First-principles data

Within r2SCAN meta-GGA, an O atom (bonded to 2 Ga and 1 Zn; 2.90 Å from the defect) at an O vacancy holding one H (charge -1; as H on metal; the missing O was bonded to 2 In and 1 Zn; nearest metals Zn at 1.4 Å, Ga at 1.5 Å, In at 2.4 Å, Zn at 2.9 Å and Zn at 3.5 Å) in amorphous InGaZnO4 (cooled at 3 K/ps) (remark: such values missed their lab check; a learned potential made the glass; metals trap two of the electrons, and in HSE06 such forms are almost never as stable as charge +1) is found to have an oxygen-17 quadrupolar coupling C_Q of 3.99 MHz and an asymmetry η_Q of the quadrupole coupling tensor of 0.58.